NaBa3SiSb (Pmn21) was studied in G₀W₀@r2SCAN, where its theoretical Eg (G0W0, target gap for shifting the spectrum) equals 0.66 eV and its theoretical Eg^QP (G₀W₀) equals 0.66 eV.

Within G₀W₀@r2SCAN, LiTaMoO6 (R3) is found to have a theoretical Eg (G0W0, target gap for shifting the spectrum) of 4.26 eV and a theoretical Eg^QP (G₀W₀) of 4.26 eV.